Computed values

osmium–iridium neutral-atom pair in isolation, lowest electronic state found
functional: scalar-relativistic r2SCAN
energy of the next electron configuration found above the lowest (1.1 Å apart): 0.06 eV
energy of the next electron configuration found above the lowest (1.2 Å apart): 0.01 eV
energy of the next electron configuration found above the lowest (1.3 Å apart): 0.24 eV
energy of the next electron configuration found above the lowest (1.4 Å apart): 0.28 eV
energy of the next electron configuration found above the lowest (1.5 Å apart): 0.27 eV
energy of the next electron configuration found above the lowest (1.6 Å apart): 0.23 eV

tantalum–lead neutral-atom pair in isolation, lowest electronic state found
functional: scalar-relativistic r2SCAN
energy of the next electron configuration found above the lowest (1 Å apart): 0.41 eV
energy of the next electron configuration found above the lowest (1.1 Å apart): 0.19 eV
energy of the next electron configuration found above the lowest (1.2 Å apart): 0.52 eV
energy of the next electron configuration found above the lowest (1.5 Å apart): 0.80 eV
energy of the next electron configuration found above the lowest (1.6 Å apart): 0.34 eV
energy of the next electron configuration found above the lowest (1.8 Å apart): 0.40 eV